According to r²SCAN, Ag at the coincidence interface of Rh(111) with Ti-terminated TiN(111) (substituting on the most open Rh site, one solute atom per 1.00 nm², matched at 16:13 surface cells, rotated by 13.9°, TiN strained by -0.4% and -0.4%) (remark: not checked against measurements; an idealized interface, with no sites tried inside the TiN) has a solute segregation energy, referenced to a substitutional site in bulk Rh (negative values favour segregation) of 0.03 eV.
At the r²SCAN level, Ge at the Σ9 (221)[1-10] symmetric tilt grain boundary in fcc Rh (substituting on the most compressed Rh site, one solute atom per 0.87 nm²) (remark: this method missed its lab check) shows a solute segregation energy, referenced to a substitutional site in bulk Rh (negative values favour segregation) of 0.01 eV.
At the RPBE level, Si segregant at the O-terminated Rh(111)/SiO₂(0001) coincidence interface (SiO₂ as α-quartz) (one impurity atom per 0.81 nm², near-coincidence match of 13:4 surface cells, in-plane rotation 13.9°, misfit accommodated by straining SiO₂ -1.5% and -1.5%) (remark: not checked against measurements; an idealized interface, with no sites tried inside the SiO2; may depend strongly on the coverage) shows a segregation energy at the preferred site with respect to the substitutional position in bulk Rh (negative = exothermic) of -3.13 eV.
At the r²SCAN level, Zn at the coincidence interface of Rh(111) with Al-terminated α-Al2O3(0001) (substituting on the most open Rh site, one solute atom per 0.75 nm², matched at 3:1 surface cells, rotated by 30°, Al2O3 strained by -2.2% and -2.2%) (remark: not checked against measurements; an idealized interface, with no sites tried inside the Al2O3; the cell's two interfaces act on each other across the thin layer; the host has moments that may be an artifact) shows a solute segregation energy, referenced to a substitutional site in bulk Rh (negative values favour segregation) of -0.19 eV.